Formula	Case	Theory	Remark	Result
amorphous HfO2 with a surface F density of 6.7 nm⁻²	reaction HfCl4 → HfCl3* + Cl* at a full inhibitor layer of aniline (bound by aniline → aniline*; 3.3 per nm²), less one molecule per cell,, simulation cell cross-section 1.19 nm²	optB88-vdW//r2SCAN+rVV10	not checked against measurements; in the adsorbed product the ligand only bridges to the surface; one patch of a glass that a learned potential made; the slab has a lower form	ΔE_rxn (separated reactants → adsorbed products) -1.72 eV
clean tungsten (110) surface	reaction [C5H14NSi]* + Si(OH)(OtBu)3 → OH* + [C5H14NSi]Si(OtBu)3* (Si(OH)(OtBu)3 = tris(tert-butoxy)(hydroxy)silane) at a full inhibitor layer of (dimethylamino)trimethylsilane (bound by SiMe3(NMe2) → SiC5H14N* + ½ H2; 2.0 per nm²), less one molecule per cell,, 1.48 nm² periodic slab, gas held at 10 Pa	transition-state theory on rev-vdW-DF2//r2SCAN+rVV10	not checked against measurements; from a constrained structure, not a true saddle; with estimated vibrations	log10 of the rate constant from the adsorbed state in s⁻¹ at 250 °C -22.8
clean ruthenium (0001) surface	(cyclopentadienyl)tris(dimethylamido)hafnium adsorbed on a full inhibitor layer of butyl(dimethylamino)dimethylsilane (bound by SiMe2(nBu)(NMe2) → SiC8H20N* + ½ H2; 1.9 per nm²), less one molecule per cell,, simulation cell cross-section 1.57 nm²	r2SCAN+rVV10	-	d_min(C_molecule–Ru_surface) 2.12 Å; vertical distance of the precursor's Hf above the undisturbed layer's highest heavy atom -2.6 Å; net charge of the adsorbed molecule by Bader charge analysis -0.39 e
bare TiN(100)	reaction MoCl5 → MoCl4* + Cl* at a full inhibitor layer of butanoic acid (bound by nPrCOOH → C4H7O2* + ½ H2; 5.6 per nm²), 1.78 nm² cell	r2SCAN+rVV10	not checked against measurements; a product has no bond to the surface, and might desorb	ΔE_rxn (separated reactants → adsorbed products) 0.11 eV